DFT results

According to ωB97M-V//ωB97X-D3(BJ), O⁻ formation from gas-phase VOBr⁻ by neutral loss of VBr (remark: not checked against measurements; unsure, as CCSD(T) disagrees) has a 0 K dissociation energy of 6.57 eV.

According to ωB97M-V//ωB97X-D3(BJ), MoOCl⁻ formation by gas-phase elimination of atomic Br from MoOClBr⁻ (remark: not checked against measurements; a ground state's spin is unsure) has a 0 K dissociation energy of 4.44 eV.

According to ωB97M-V//ωB97X-D3(BJ), loss of Br⁺ from gas-phase AsFBr2⁺ leaving neutral AsFBr (remark: not checked against measurements) has a 0 K dissociation energy of 4.02 eV.

According to ωB97M-V//ωB97X-D3(BJ), the gas-phase dissociation CuCl(SMe2)⁺ → CuCl⁺ + Me2S (remark: not checked against measurements; the double hybrid and the other functionals disagree) has a 0 K dissociation energy of 2.93 eV.

According to ωB97M-V//ωB97X-D3(BJ), removal of one neutral NH2 fragment from the free AlF(NH2)2⁻ ion to leave AlF(NH2)⁻ (remark: not checked against measurements; the ion is at best metastable) has a 0 K dissociation energy of 2.87 eV.

According to ωB97M-V//ωB97X-D3(BJ), the gas-phase dissociation SiH2FCl⁻ → SiHFCl⁻ + H (remark: not checked against measurements; the ion is at best metastable) has a 0 K dissociation energy of 1.63 eV.

At the ωB97M-V//ωB97X-D3(BJ) level, the gas-phase dissociation WOBr3⁻ → WBr3⁻ + O (remark: not checked against measurements) shows a 0 K dissociation energy of 7.49 eV.

According to ωB97M-V//ωB97X-D3(BJ), the gas-phase dissociation (CH2SiH3)2⁺ → CH2SiH3⁺ (rearranged) + CH2SiH3 (parent molecule: 1,4-disilabutane) (remark: not checked against measurements) has a 0 K dissociation energy of 1.30 eV.

According to ωB97M-V//ωB97X-D3(BJ), the gas-phase dissociation GeBr3I⁻ → GeBr2I⁻ + Br (remark: not checked against measurements) has a 0 K dissociation energy of 1.51 eV.

At the ωB97M-V//ωB97X-D3(BJ) level, the gas-phase dissociation Ga(acac)3⁻ → Ga(acac)2 + acac⁻ (acac: acetylacetonato) (remark: not checked against measurements) shows a 0 K dissociation energy of 1.65 eV.

According to ωB97M-V//ωB97X-D3(BJ), the fragmentation of gas-phase SnH(NH2)3⁺ to NH2⁺ and neutral SnH(NH2)2 (remark: not checked against measurements) has a 0 K dissociation energy of 5.82 eV.

According to ωB97M-V//ωB97X-D3(BJ), the gas-phase dissociation SeCl4⁺ (in loosely held pieces) → SeCl3 + Cl⁺ (remark: not checked against measurements) has a 0 K dissociation energy of 5.19 eV.

According to ωB97M-V//ωB97X-D3(BJ), the fragmentation of gas-phase Mo(C2H4)(CO)2⁺ to C2H4⁺ and neutral Mo(CO)2 (remark: not checked against measurements; a ground state's spin is unsure) has a 0 K dissociation energy of 5.10 eV.

According to ωB97M-V//ωB97X-D3(BJ), the fragmentation of gaseous FeF2(CO)4⁺ to FeF(CO)4⁺ and a neutral F atom (remark: not checked against measurements; a ground state's spin is unsure) has a 0 K dissociation energy of 2.59 eV.

According to ωB97M-V//ωB97X-D3(BJ), the gas-phase dissociation Si(vinyl)F3⁺ → Si(vinyl)F2⁺ + F (remark: not checked against measurements) has a 0 K dissociation energy of 3.80 eV.

At the ωB97M-V//ωB97X-D3(BJ) level, loss of NCO from gas-phase Ge(NCO)4⁺ to form Ge(NCO)3⁺ (remark: not checked against measurements) shows a 0 K dissociation energy of 1.23 eV.

According to ωB97M-V//ωB97X-D3(BJ), the gas-phase dissociation Rh(hfac)(CO)2⁻ → Rh(CO)2 + hfac⁻ (hfac: hexafluoroacetylacetonato) (remark: not checked against measurements) has a 0 K dissociation energy of 2.12 eV.

At the ωB97M-V//ωB97X-D3(BJ) level, the Br + Cl⁺ dissociation channel of gas-phase BrCl⁺ (remark: not checked against measurements) shows a 0 K dissociation energy of 4.36 eV.

At the ωB97M-V//ωB97X-D3(BJ) level, the gas-phase dissociation SnCl4(NMe3)⁺ (in loosely held pieces) → SnCl4 + NMe3⁺ (remark: not checked against measurements) shows a 0 K dissociation energy of 0.33 eV.

At the ωB97M-V//ωB97X-D3(BJ) level, the gas-phase dissociation Zr(SiH3)(OMe)3⁻ → Zr(OMe)3 + SiH3⁻ (remark: not checked against measurements) shows a 0 K dissociation energy of 1.35 eV.

At the ωB97M-V//ωB97X-D3(BJ) level, the gas-phase dissociation GeH3(SiMe3)⁺ → GeH3⁺ + SiMe3 (remark: not checked against measurements) shows a 0 K dissociation energy of 2.71 eV.

According to ωB97M-V//ωB97X-D3(BJ), the gas-phase dissociation ZnCl(OEt)⁺ → ZnCl + OEt⁺ (rearranged) (remark: not checked against measurements) has a 0 K dissociation energy of 0.25 eV.

At the ωB97M-V//ωB97X-D3(BJ) level, TiCl(NH2)2⁻ formation by gas-phase elimination of atomic Cl from TiCl2(NH2)2⁻ (remark: not checked against measurements; unsure, as CCSD(T) disagrees; a ground state's spin is unsure) shows a 0 K dissociation energy of 5.26 eV.

According to ωB97M-V//ωB97X-D3(BJ), the gas-phase dissociation SnMe2(vinyl)⁻ → SnMe2⁻ + C2H3 (remark: not checked against measurements) has a 0 K dissociation energy of 3.00 eV.

At the ωB97M-V//ωB97X-D3(BJ) level, the gas-phase dissociation NsBu2⁺ (rearranged) → CH3CH2CH(CH3)NC(CH3)CH2CH3⁺ + H (parent molecule: di-sec-butylaminyl radical) (remark: not checked against measurements) shows a 0 K dissociation energy of 4.69 eV.

According to ωB97M-V//ωB97X-D3(BJ), the gas-phase dissociation NbCl4(NCO)⁺ → NbCl3(NCO) + Cl⁺ (remark: not checked against measurements) has a 0 K dissociation energy of 5.78 eV.

At the ωB97M-V//ωB97X-D3(BJ) level, IrBr⁻ formation by gas-phase elimination of atomic Br from IrBr2⁻ (remark: not checked against measurements; a ground state's spin is unsure) shows a 0 K dissociation energy of 4.62 eV.

According to ωB97M-V//ωB97X-D3(BJ), the gas-phase dissociation NiCl2(cod)⁺ (rearranged) → NiCl(cod)⁺ + Cl (cod: 1,5-cyclooctadiene) (remark: not checked against measurements; spin-contaminated; a ground state's spin is unsure) has a 0 K dissociation energy of 1.64 eV.

At the ωB97M-V//ωB97X-D3(BJ) level, the gas-phase dissociation toluene⁺ → Ph⁺ + CH3 (remark: not checked against measurements) shows a 0 K dissociation energy of 3.87 eV.

According to ωB97M-V//ωB97X-D3(BJ), the gas-phase dissociation SiMe(NH2)2⁺ → SiMe(NH2)⁺ + NH2 (remark: not checked against measurements) has a 0 K dissociation energy of 5.33 eV.

According to ωB97M-V//ωB97X-D3(BJ), the gas-phase dissociation InMe3(PMe3)⁺ → InMe2(PMe3)⁺ + CH3 (remark: not checked against measurements) has a 0 K dissociation energy of 0.39 eV.

According to ωB97M-V//ωB97X-D3(BJ), the gas-phase dissociation Mo(EtCp)(CO)2(NO)⁻ → Mo(CO)2(NO)⁻ + EtCp (remark: not checked against measurements) has a 0 K dissociation energy of 4.38 eV.